hydroxylated α-cristobalite SiO2(101) (single silanols, 4.9 OH/nm²), band of the bend of CH bonded to two C and Hf (mixed with the C-C stretch of CH bonded to two C and Hf; the highest in wavenumber of 6 such; 2 modes per cell) at the reacting site after the step O-H* + HfCp(NMe2)3 → O-Hf(C5H5)(NMe2)2* + HNMe2, 1.6 nm² cell; r2SCAN+rVV10 (remark: not checked against measurements; the product may have lower forms); infrared intensity per cell for polarization perpendicular to the surface 2.2 km/mol
Si(100)-(2×1), with one NH2 and one H on each dimer, and every NH2 on the same side of the row, band of the scissor of NH2 bonded to Si (2 modes per cell) at the reacting site after the step N-H* + SiMe3(NMe2) → N-SiMe3* + HNMe2, 1.2 nm² cell; r2SCAN+rVV10 (remark: not checked against measurements; this method's intensities are noisy on Si and Ge, and weak ones by twofold or more; the product may have lower forms); infrared intensity per cell for polarization perpendicular to the surface 5.6 km/mol